DFT results

α-cristobalite SiO2(101) surface with 4.9 single silanol groups per nm², band of the rock of CH3 bonded to Si (the highest in wavenumber of 3 such; 2 modes per cell) at the reacting site after the step O-H* + SiMe3(OMe) → O-SiMe2(OMe)* + CH4, simulation cell of 1.6 nm² by r2SCAN+rVV10 (remark: such values missed their lab check in r2SCAN+rVV10; the product may have lower forms) => harmonic wavenumber (intensity-weighted mean) 841 cm-1, harmonic wavenumber with D in place of H 753 cm-1